Simulation summary

We ran r²SCAN+rVV10 on KNp2S4 (space group P2/m) and found that its spontaneous magnetization is 0.39 T and its spin polarization at EF is 100 %.

We ran r²SCAN on Eu3B2S6 (space group C2/c) and found that its spontaneous magnetization is 1.00 T.